Ni3Fe (I4/mmm) / PBE / unit cell dimension a: 3.540 Å / unit-cell edge length c: 7.083 Å / ρ: 8.678 g/cm³ / nearest-neighbor distance averaged over all atoms: 2.503 Å
hexagonal Mo1 S4 W1 (P6̄m2) / PBE+D3(BJ) / unit cell dimension a: 3.152 Å / unit-cell edge length c: 12.12 Å / ρ: 6.500 g/cm³ / nearest-neighbor distance averaged over all atoms: 2.404 Å / min. S–1NN distance: 2.400 Å / longest S–X distance (X = first-shell neighbor): 2.407 Å